DFT results

## α-cristobalite SiO<sub>2</sub>(101) slab bearing 4.9 single silanols (≡Si-OH) per square nanometer of surface, band of the O-H stretch of weakly hydrogen-bonded OH bonded to Si (the lower in wavenumber of 2 such; one mode per cell) at the reacting site after the step Hf-O-H* + ZrCl4 → Hf-O-ZrCl3* + HCl (earlier: HfCl4 binds at O-H and loses Cl as HCl, then H2O replaces the grafted group's Cl with OH, releasing HCl (three times)), simulation cell of 1.6 nm²
rev-vdW-DF2 results
remark: not checked against measurements; the product may have lower forms
infrared intensity I<sub>⊥</sub> (per cell, field perpendicular to the surface plane): 180 km/mol

## (2×1) phase of H-covered Si(001), band of the wag of SiH2 bonded to two Si (2 modes per cell) at the reacting site before the step H* + H* → H2(g) (with both atoms from the first of two neighbouring top atoms that aren't dimerised (SiH-H and SiH-H); each site atom also has an outer H), simulation cell of 2.4 nm²
rev-vdW-DF2 results
remark: not checked against measurements
infrared intensity I<sub>⊥</sub> (per cell, field perpendicular to the surface plane): 0.0 km/mol